Simulation summary

## missing O atom with 2 F atoms added, near the boundary of amorphous SiO2 on amorphous InGaZnO4, 3.1 Å into the a-InGaZnO4 from interface 2
r2SCAN results
remark: one site in one model; a lower structure may be missing; not checked against measurements
binding energy relative to 2 separated F interstitials 5.1 Å deep in amorphous InGaZnO4 (positive for binding), with the Fermi level at the a-InGaZnO4 VBM: 2.96 eV